First-principles data

formula & space group & case & method & remark & result \\
\hline
B2 CoHf & Pm-3m & - & PBE & not the ground state & mean density of states in a window of roughly ±0.2 eV centred on EF 1.114 states/eV per atom; average Fermi velocity 4.036 10⁵ m/s; max. atomic spin moment ms 0.000 μB \\
PtCu & P4/mmm & at 9 GPa & PET-OMat-S (machine-learned potential) & without LO-TO splitting & highest Γ-point phonon frequency 246 cm^-1 \\